NiSi2 (Fm-3m), free-standing 1.24 nm thick (111) film, 12 atomic layers, both faces Si-terminated and cut 0.78 Å above the next Ni layer, 300 K, current along [1-21]; PBEsol on rescaled r2SCAN geometries (remark: not checked against measurements); ballistic electrical conductance per unit transverse length 8.57 G₀/nm; ballistic conductance normalised to cross-sectional area 0.533 ×10¹⁵ S/m²; area-normalized ballistic conductance relative to bulk 0.877; electrical conductivity normalized to the bulk value for the same constant relaxation time 0.818